formula; symmetry; case; functional; result
Fe2Co3Ni3; P-4m2, No. 115; -2.4% biaxial strain in the (001) plane, other dimensions held; DFT-PBEsol; "⟨dNN⟩ 2.419 Å; shortest center-to-vertex distance in the Co coordination polyhedron 2.419 Å; distance from cobalt to the furthest atom in its first coordination sphere 2.433 Å"
CuGaPCl; I2_12_12_1, No. 24; +2% biaxial strain in the (100) plane, other dimensions held; DFT-PBEsol; "⟨dNN⟩ 2.311 Å; shortest center-to-vertex distance in the Cu coordination polyhedron 2.204 Å; distance from copper to the furthest atom in its first coordination sphere 2.204 Å"
ordered MoS1.5Te0.5; Ima2, No. 46; on the lattice of Sn2S3Te; DFT-PBE; "⟨dNN⟩ 2.450 Å; mean distance between the molybdenum site and the 6 closest atoms 2.609 Å"
In3SbSe3Te3; Cm, No. 8; on the lattice of Bi3SbSe3Te3; DFT-PBEsol; "⟨dNN⟩ 2.759 Å; mean distance between the indium site and the 6 closest atoms 2.986 Å"
YGdV2O6; P4/mmm, No. 123; on the lattice of LaGdV2O6; DFT-PBE; "⟨dNN⟩ 2.091 Å; mean distance between the yttrium site and the 12 closest atoms 2.714 Å"
ordered Mg0.5Zn0.5O; P-4m2, No. 115; +5.4% shear strain between [100] and [001]; DFT (LDA); "⟨dNN⟩ 1.946 Å; shortest center-to-vertex distance in the O coordination polyhedron 1.940 Å; distance from oxygen to the furthest atom in its first coordination sphere 1.962 Å"
Ga3Se2S; -; two-dimensional structure, -1.5% biaxial strain in its plane; DFT-PBE; "⟨dNN⟩ 2.421 Å; out-of-plane distance between the outermost atoms 4.986 Å; shortest center-to-vertex distance in the Se coordination polyhedron 2.474 Å; distance from selenium to the furthest atom in its first coordination sphere 2.485 Å"
GeSnSSe3; -; sheet; DFT-PBE; "⟨dNN⟩ 2.571 Å; out-of-plane distance between the outermost atoms 3.177 Å; unit-cell edge length a 3.710 Å; unit cell dimension b 6.429 Å; mean distance between the germanium site and the 6 closest atoms 2.573 Å"
TiWN2; P4/mmm; on the lattice of TiNbN2; DFT-PBEsol; "⟨dNN⟩ 2.146 Å; mean distance between the tungsten site and the 6 closest atoms 2.151 Å"
CaYNH2; P-6m2; on the lattice of CaScNH2; PBE+D3(BJ); "⟨dNN⟩ 2.198 Å; mean distance between the yttrium site and the 3 closest atoms 2.008 Å"
Cs5NaSe3; P-62m, No. 189; on the lattice of Rb5NaSe3; DFT-PBEsol; "⟨dNN⟩ 3.150 Å; Cs-site bond distance averaged over the first neighbor shell 3.580 Å"
CaF2-type PtIn2; -; on the lattice of PtSn2; DFT-PBE; "⟨dNN⟩ 2.833 Å; mean distance between the indium site and the 4 closest atoms 2.833 Å"